DFT results

[r2SCAN] Ba6InMg5 (space group Immm): free-carrier plasma energy without interband screening = 2.81 eV, lowest of the three principal unscreened plasma energies = 2.51 eV, lowest plasmon energy ħω_pl = 8.51 eV, −ε_1/ε_2 at 633 nm = 0.24, percentage of solar radiation absorbed by an opaque slab = 41 %, visible light transmittance of a 10 nm film = 37 %
[r2SCAN] Au8In2Sb (space group C2/m): reflectance (λ = 450 nm) = 68 %, reflectance (λ = 550 nm) = 72 %, reflectance (λ = 633 nm) = 72 %, reflectance (λ = 650 nm) = 72 %
[r²SCAN+rVV10] Ag2AmKTe4 (space group I4mm): ħω_p = 3.81 eV, r.m.s. Fermi speed = 5.49 ×10⁵ m/s, product of electrical resistivity ρ and carrier mean free path λ = 29.8 ×10⁻¹⁶ Ω m², ω_p,min = 0.31 eV, ω_p,max = 4.67 eV, ρλ along the most favorable axis = 20.3 ×10⁻¹⁶ Ω m²
[r²SCAN+rVV10] Ca2CdCl8Sn (space group P2/m): principal component of the electric field gradient at the calcium site = -0.76 ×10²¹ V/m², electric field gradient asymmetry η at the calcium nucleus = 0.76, Ca quadrupolar coupling constant C_Q (absolute value) = 0.752 MHz, highest nuclear quadrupole resonance frequency of calcium = 0.151 MHz, principal component of the electric field gradient at the cadmium site = 1.83 ×10²¹ V/m², electric field gradient asymmetry η at the cadmium nucleus = 0.88
[r²SCAN+U] AlMoO6Sc2 (space group R3): elastic tensor component C11 = 347 GPa, elastic tensor component C12 = 171 GPa, elastic tensor component C13 = 141 GPa, elastic tensor component C33 = 269 GPa, elastic tensor component C44 = 103 GPa, elastic tensor component C14 = -2.7 GPa
[r²SCAN+rVV10] C16H15N2O3P (space group P-1): energy offset between the first and second valence bands = 0.00 eV
[r2SCAN] Pd12Cu3In (space group P4/mmm): mean interband ε″ (800–2500 nm) = 38
[r2SCAN] Ba3Cu2Er2O10Pt (space group C2/m): cell volume per atom = 14.2 Å³/atom
[r2SCAN] CuHfMoZr (space group F-43m): total DOS at the Fermi energy calculated with SOC = 0.67 per eV per atom
[r2SCAN] Ca2Na3O6Ta (space group C2/m): Ta quadrupolar coupling constant C_Q (absolute value) = 425 MHz, highest nuclear quadrupole resonance frequency of tantalum = 81.4 MHz
[HSE06] CaMnOS (space group Pnma): calculated E_g^dir = 3.72 eV
[r2SCAN] CuZn2Zr (space group F-43m): occupation n_4d per Zr atom = 3.9, occupied Zr 4d band center relative to the Fermi level = -2.61 eV, occupation n_3d per Cu atom = 9.7, occupied Cu 3d band center relative to the Fermi level = -3.68 eV, occupation n_3d per Zn atom = 9.9, occupied Zn 3d band center relative to the Fermi level = -7.82 eV
[r2SCAN] Co2InLa2 (space group Immm): DOS at E_F = 0.96 per eV per atom
[r2SCAN] Al2Ir2MgMnTi2 (space group P-4m2): highest nuclear quadrupole resonance frequency of aluminum = 0.336 MHz
[r2SCAN] La2Ru2Zn15 (space group R-3m): reflectance (λ = 450 nm) = 57 %, reflectance (λ = 550 nm) = 64 %, reflectance (λ = 633 nm) = 67 %, reflectance (λ = 650 nm) = 67 %
[HSE06] CaF8La2 (space group C2/m): calculated band-gap energy = 9.70 eV
[r2SCAN] SrAg4Al6 (space group P-6m2): ħω_p = 4.38 eV, r.m.s. Fermi speed = 7.35 ×10⁵ m/s, product of electrical resistivity ρ and carrier mean free path λ = 21.7 ×10⁻¹⁶ Ω m², ω_p,min = 3.66 eV, ω_p,max = 5.54 eV, ρλ along the most favorable axis = 14.2 ×10⁻¹⁶ Ω m²
[r²SCAN+rVV10] PtTeS (space group P3m1): reflectance dip wavelength = 720 nm, reflectivity at the dip = 53 %
[r²SCAN+rVV10] C24H20N2O10Pb2 (space group P-1): m_h* (7° from b) = 4.9 m₀, hole effective mass at 11 degrees from the direction perpendicular to the ab plane = 18 m₀, hole effective mass m_h* at 9° from the (100) normal = 47 m₀
[r2SCAN] Al3LiNi4 (space group P4/mmm): mean interband ε″ (800–2500 nm) = 21
[r2SCAN] RhSc6Zn5 (space group Cmmm): occupation n_3d per Sc atom = 2.1, occupied Sc 3d band center relative to the Fermi level = -1.72 eV, occupation n_4d per Rh atom = 8.4, occupied Rh 4d band center relative to the Fermi level = -2.76 eV, occupation n_3d per Zn atom = 9.9, occupied Zn 3d band center relative to the Fermi level = -7.28 eV
[r2SCAN] Sr2MgAg3Zn4 (space group P-4m2): cell volume per atom = 22.0 Å³/atom
[r2SCAN] Al5CrHf (space group P4/mmm): total DOS at the Fermi energy calculated with SOC = 0.37 per eV per atom, cohesion energy calculated with SO coupling = 4.14 eV/atom
[r²SCAN+U] CrO6TlW (space group P312): principal component of the electric field gradient at the thallium site = -1.81 ×10²¹ V/m², electric field gradient asymmetry η at the thallium nucleus = 0.00, principal component of the electric field gradient at the chromium site = -0.187 ×10²¹ V/m², electric field gradient asymmetry η at the chromium nucleus = 0.00, Cr quadrupolar coupling constant C_Q (absolute value) = 0.679 MHz, highest nuclear quadrupole resonance frequency of chromium = 0.340 MHz